Computed values

## Tl2Pd3Se4 (Fmmm), (110) surface, 10.8 Å film
DFT-r2SCAN results
specific surface energy: 0.64 J/m²

## YSc<sub>2</sub>N<sub>3</sub>(001) surface (P4/nmm), 13.8-Å-thick slab
vdW-DF-cx results
remark: doubtful: it includes the strain energy of another functional's geometry
specific surface energy: 1.05 J/m²

## Ti<sub>5</sub>Ru<sub>6</sub>As(001) surface (Immm), 12.9-Å-thick slab
DFT-r2SCAN results
specific surface energy: 2.86 J/m²

## Pd<sub>5</sub>NiGeSi<sub>2</sub>(010) surface (Amm2), 22.5-Å-thick slab
DFT-HSE06 results
remark: doubtful: it includes the strain energy of another functional's geometry
specific surface energy: 1.47 J/m²

## K<sub>3</sub>NbO<sub>2</sub>S<sub>2</sub>(110) surface (Fmm2), 17.2-Å-thick slab
MACE-MPA-0 (machine-learned potential) results
specific surface energy: 0.28 J/m²

## TiMnIrZn (F-43m), (110) surface, 8.5 Å film
DFT-PBEsol results
specific surface energy: 2.05 J/m²

## Ni<sub>6</sub>In<sub>2</sub>C(111) surface (Fm-3m), 13.0-Å-thick slab
DFT (LDA) results
remark: doubtful: it includes the strain energy of another functional's geometry
specific surface energy: 1.77 J/m²

## Fe2PtNi (I4/mmm), (100) surface, 5.5 Å film
DFT-PBEsol results
specific surface energy: 2.63 J/m²